DFT results

With DFT-PBEsol, we obtain for TiTaCo2Al4 (Pmm2) ((010)-plane biaxial strain: +1.5%, cell clamped out of plane) a density of states within about 0.2 eV of the Fermi level of 0.468 states/eV per atom, an energy relative to the unstrained cell of 6.608 meV/atom and a mean in-plane stress, positive in tension of 5.021 GPa.